Calculated properties

In experiments on unstrained Mg3Sb2 (hexagonal, P-3m1), the band gap is 0.82 eV. When α-magnesium antimonide (biaxially strained by -0.5% in the (11$\bar{2}$0) plane) is calculated with PBEsol (remark: doubtful: the gap is so narrow that the bands may be crossed or inverted), the calculated band gap is 0.03 eV.
When BaPbO3 (Imma) (-0.5% uniaxial strain along [100]) is calculated with HSE06@PBE, the calculated band gap is 0.49 eV.
We ran r2SCAN on SiGe$_5$N$_8$ (I$\bar{4}$) and found that its calculated band gap is 2.43 eV.
Experiment gives unstrained SiO2 (quartz, P3121) a band gap of 9.0 eV (approximate). We ran HSE06@PBE on α-quartz silica (+2.4% equibiaxial strain in (0001), other strain components zero) and found that its calculated band gap is 7.53 eV.
Experimentally, unstrained GeO2 (rutile, P42/mnm) has an optical gap of 5.35 eV (direct-allowed transition). We ran LDA on GeO2 (I-4m2) (-1% biaxial strain in the (100) plane) and found that its calculated band gap is 4.10 eV.
When cadmium magnesium chloride (CdMgCl4) (C2/m) is calculated with BLYP+D3, the calculated band gap is 3.85 eV.
When MoWO$_6$ (molybdenum tungsten oxide) (P4/mmm) (+1.5% equibiaxial strain in (001), other strain components zero) is calculated with r2SCAN, the calculated band gap is 0.42 eV.
We ran HSE06@PBE on indium gallium aluminum phosphide (InGaAl2P4) (P1) and found that its calculated band gap is 1.99 eV.
When Sc$_6$Se$_2$Te$_7$ (C2/m) is calculated with r2SCAN+D3(BJ), the calculated band gap is 0.97 eV.
When zirconium oxysulfide (P$\bar{4}$m2) is calculated with PBE+D3(BJ), the calculated band gap is 1.39 eV.
When the Hf-Zr-Pt compound Hf$_5$Zr$_5$Pt$_6$ (Amm2) (+1.5% equibiaxial strain in (001), other strain components zero) is calculated with r2SCAN, the calculated band gap is 0.00 eV.
When SnGeO$_4$ (Cmmm) ([100]–[001] shear strain: +1.5%) is calculated with HSE06@PBE, the calculated band gap is 2.77 eV.
When Ba$_2$SrTi$_3$O$_9$ (barium strontium titanium oxide) (Cmmm) is calculated with LDA, the calculated band gap is 1.74 eV.
When Cs$_2$Cd$_2$Cl$_3$I$_3$ (P$\bar{4}$m2) is calculated with PBEsol, the calculated band gap is 0.29 eV.
When Bi$_2$TeSe (P3m1) (biaxially strained by +2% in the (0001) plane) is calculated with rVV10 (remark: doubtful: the gap is so narrow that the bands may be crossed or inverted), the calculated band gap is 0.08 eV.
When SiSn (Fmmm) (biaxially strained by -2.4% in the (010) plane) is calculated with rSCAN, the calculated band gap is 0.00 eV.